{"formula": "SbAsTe3", "sg": "P1", "xc": "DFT (r2SCAN)", "energy relative to the ordered P21/m structure [meV atom⁻¹]": -7.005}
{"formula": "Ti2Pt3", "sg": "Cmcm", "case": "+2.4% uniaxial strain along [001], other dimensions held", "xc": "DFT (r2SCAN)", "DOS within ~0.2 eV of EF [states/eV per atom]": 0.583, "E(ε) − E(0) [meV atom⁻¹]": 8.392, "uniaxial stress σ (positive in tension) [GPa]": 7.279}
{"formula": "trigonal CrCdKBr₆", "sg": "P312", "case": "+1% (0001) biaxial strain", "xc": "DFT (LDA)", "highest spin magnetic moment among all atomic sites [μB]": 2.743}
{"formula": "cubic YCaNa₃Te₄", "sg": "P-43m", "xc": "PET-OMat-S (machine-learned potential)", "heat of formation [eV atom⁻¹]": -1.03}